{"formula": "zinc-blende GaAs", "sg": "F-43m", "case": "Tc on Ga's site, in its lowest form at each charge", "xc": "HSE06 hybrid DFT", "transition level above valence band (+1/0) [eV]": 0.15, "pressure coefficient of the transition level's height above the valence band (+1/0) [meV/GPa]": -16, "pressure coefficient of the transition level's depth below the conduction band (+1/0) [meV/GPa]": 133}